At the HSE06 level, HfRu2Si in Fm-3m shows a strongest Raman line above 50 cm⁻¹ in HSE06 of 255 cm⁻¹ and a highest vibration at Γ, without the longitudinal shift, in HSE06 of 255 cm⁻¹.
According to HSE06, Al6O19P4 in C2 (remark: with a line 91% as strong at 443 cm⁻¹) has a strongest Raman line above 50 cm⁻¹ in HSE06 of 153 cm⁻¹.
According to HSE06, Br3NaZn in R-3 has a strongest Raman line above 50 cm⁻¹ in HSE06 of 159 cm⁻¹, a scattering efficiency of the strongest Raman line above 50 cm⁻¹ in HSE06 of 68.5 10⁻⁹ per cm and steradian, a scattering efficiency of all the Raman lines above 50 cm⁻¹, longitudinal ones aside, in HSE06 of 173.8 10⁻⁹ per cm and steradian, a share of the strongest Raman line in the spectrum's area, in HSE06 of 39 % and a highest vibration at Γ, without the longitudinal shift, in HSE06 of 174 cm⁻¹.
According to HSE06, SrGe2O5 in Pbam has a strongest Raman line above 50 cm⁻¹ in HSE06 of 650 cm⁻¹, a scattering efficiency of the strongest Raman line above 50 cm⁻¹ in HSE06 of 50.0 10⁻⁹ per cm and steradian, a scattering efficiency of all the Raman lines above 50 cm⁻¹, longitudinal ones aside, in HSE06 of 164.1 10⁻⁹ per cm and steradian, a share of the strongest Raman line in the spectrum's area, in HSE06 of 30 % and a highest vibration at Γ, without the longitudinal shift, in HSE06 of 769 cm⁻¹.